KLiSiF6 (P6_3mc, no. 186)
functional: r2SCAN0
calculated E_gap: 11.56 eV